1. copper dialuminide (I4/mcm), C-H interstitial pair, theta-phase structure, 96 sites per supercell, 3.86 Å from each other, bridged by 1 host atom, aluminum coordination 5-fold at C and 2-fold at H: PBEsol on rescaled r2SCAN geometries (remark: not checked against measurements) binding energy of the complex (positive if association is favoured) 0.135 eV